First-principles data

At the HISS level, V_O near the m-HfO2(001)/a-SiO2 interface (at a depth of 3.4 Å in amorphous SiO2 from interface 1, 2-fold coordinated by Si) (remark: one site in one model; the same calculation in HSE06 missed its lab check) shows a trap level Et(+2/0) above EV of monoclinic HfO2 of 2.98 eV.